Computed values

Calculations on Cd5Hg3Te8 (space group Pm) (Pm order with 54% unlike pairs) with r²SCAN yield a relative energy taking the Pm atomic ordering with 33% unlike-species pairs as zero of 1.062 meV per atom.